We ran r2SCAN meta-GGA on B on Si's site in diamond cubic Si (Fd-3m) (charge -1, Td symmetry, local vibrational mode: the only one, 3-fold degenerate) and found that its harmonic vibrational frequency is 613 cm-1, its harmonic wavenumber for a supercell of 64 lattice sites with single-k-point sampling is 615 cm-1 and its mode wavenumber in the harmonic approximation (defect B as B-10 rather than B-11) is 637 cm-1. When the band of the antisymmetric Ru-C stretch of CH bonded to two C and Ru (mixed with the skeletal bend at CH bonded to two C and Ru; one mode per cell) at the reacting site after the step O-H* + Ru(EtCp)(dmpd) → O-Ru(EtCp)* + Hdmpd (dmpd = 2,4-dimethylpentadienyl) on (101) surface of α-cristobalite SiO2 with 4.9 Q³ silanols/nm² (1.6 nm² cell) is calculated with r2SCAN+rVV10 (remark: such values missed their lab check in r2SCAN+rVV10; the product may have lower forms), the harmonic frequency is 489 cm-1 and the harmonic wavenumber ν̃ of the deuterated analogue (D instead of H) is 459 cm-1.